Simulation summary

According to r2SCAN+rVV10, the reaction SiH3Me → SiH2Me* + H* (opening one of the surface's Si-Si bonds; SiH3Me = methylsilane) on Si(100)-(2×1), with one H on each dimer atom (1.18 nm² cell) has a length of the new Si-Si bond in the product of 2.36 Å and a length of the new H-Si bond in the product of 1.49 Å.